Compound, System, Theory, Remark, ν_imag (rest of the glass frozen) [1/cm], Distance between the attacked W and the leaving O [Å], W–O distance (attacked atom to the molecule's O) [Å], Distance between the O of the molecule and the transferred H [Å], O(leaving)–H(transferred) distance [Å]
a-WO₃, "reaction W-O + H2O → W-OH + H-O of one molecule with one W-O bond, at one 1.69 Å bond picked as typical, with the attacked W bonded to 5 O, and the leaving O to 1 W, at the transition state", r2SCAN+rVV10, "a learned potential made the glass; its cells are open ones, with large voids; the attacked bond doesn't fully break", 1226, 1.81, 2.11, 1.29, 1.17